Computed values

| crystal | space group | system | functional | remark | migration barrier at a hydrostatic volume change of -1.5% [eV] | migration barrier at a hydrostatic volume change of +1.5% [eV] | migration barrier at +2% biaxial strain in the (001) plane [eV] | migration barrier at -1% strain under uniaxial stress along [100] [eV] | migration barrier at +1% strain under uniaxial stress along [100] [eV] |
|---|---|---|---|---|---|---|---|---|---|
| theta-Al2O3 | C2/m | Ga migration by the interstitial mechanism, path: the lowest for long-range travel along one line, charge +3 | r2SCAN | a rival form or path lies close; not checked against measurements | 0.664 | 0.689 | 0.622 | 0.665 | 0.697 |